First-principles data

* AlB2N3, sheet: r²SCAN electron affinity 1.29 eV
* CdZnSeS (I212121): PBE mean nearest-neighbour (NN) distance of selenium for a coordination number of 4 2.579 angstrom
* CoAuInBi (Pmn2₁): PET-OMat-S (machine-learned potential) (remark: doubtful: it relaxed to a cell whose proportions differ from the given one's by over 8%) shear modulus (VRH average) 21.49 GPa, Hill Young's modulus EH 58.75 GPa, Hill-averaged Poisson ratio 0.367, longitudinal acoustic velocity (polycrystalline average) 2.996 km/s, transverse elastic wave velocity in the polycrystal 1.373 km/s, θD^el 166.7 K
* Hf₅CN₄ (I4/m): MACE-MPA-0 (machine-learned potential) K0 292 GPa
* gallium(III) phosphide (GaP), (110) facet, film thickness 9.6 Å: PBEsol+D3(BJ) surface energy γ 1.16 J/m²; vs lab value: surface energy = 1.9 J/m² (zinc-blende, (110) face)
* orthorhombic zinc germanium nitride(100) (Pna2₁), film thickness 8.2 Å: PBEsol electron affinity 4.40 eV
* SrPbHfTiO6 (I-4): MS2 (remark: doubtful: it includes the strain energy of another functional's geometry) enthalpy of formation -3.01 eV/atom
* RuAl₂(100) (I4/mmm), film thickness 6.2 Å: PBEsol surface energy γ 2.68 J/m²
* TiVO₄(100) (I4̄m2), film thickness 7.5 Å: PBE surface energy γ 0.40 J/m²
* In₃AlP₂As₂ (R3m), germanium-on-phosphorus substitution (next to 1 Al and 3 In), 25% Ge doping: r²SCAN calculated occupied-unoccupied gap 0.000 eV
* Si3CGe2 (Imm2), (100) surface, 3.6 Å film: PBE electron affinity 4.09 eV
* TiMo₃C₂N₂ (P3̄m1): LDA electronic DOS in a window of about ±0.2 eV centered on the Fermi energy 0.298 states/eV per atom
* TaNbCr₄ (F4̄3m): optB88-vdW electronic DOS in a window of about ±0.4 eV centered on the Fermi energy 1.137 states/eV per atom
* Ti₂Ag(110) (I4/mmm), film thickness 8.1 Å: EAM (force field) surface energy γ 1.27 J/m²
* potassium iodide (KI) (Immm), tellurium-on-iodine substitution, 12.5% Te-doped, under -2.25% (110) epitaxial strain: PBEsol net μ_spin per cell 1 Bohr magnetons, maximum local spin moment 0.410 Bohr magnetons
* Si₅Ge₃ (P4̄3m): PBEsol shear modulus (VRH average) 57.29 GPa, Hill Young's modulus EH 140.2 GPa, mixing enthalpy (reference states: Si and Ge, both in space group Fd3̄m) 20.11 meV atom⁻¹, Hill-averaged Poisson ratio 0.224, Vickers hardness predicted by an empirical model 8.651 GPa, longitudinal acoustic velocity (polycrystalline average) 6.758 km/s